{"formula": "B1 cadmium(II) sulfide", "xc": "HSE06", "theoretical smallest valence-to-conduction band gap at the same k-point [eV]": 2.639, "measured": "CdS (greenockite, P63mc): band gap = 2.4 eV"}
{"formula": "GeSiO4", "sg": "Ima2", "xc": "HSE06@PBE", "theoretical smallest valence-to-conduction band gap at the same k-point [eV]": 6.142}